We ran WC on Sr₂SiO₄ (space group I4/mmm, tetragonal) and found that its single-crystal elastic constant C33 is 252.4 GPa, its single-crystal elastic constant C44 is 74.27 GPa, its Hill-averaged Poisson ratio is 0.248, its polycrystalline longitudinal sound velocity is 6.893 km/s, its shear sound speed (polycrystalline) is 3.987 km/s and its Debye temperature ΘD from the average sound velocity is 576.0 K. When TiFe4In (space group F-43m) is calculated with MACE-MPA-0 (machine-learned potential), the polycrystalline longitudinal sound velocity is 5.543 km/s, the shear sound speed (polycrystalline) is 3.028 km/s and the Debye temperature ΘD from the average sound velocity is 420.9 K.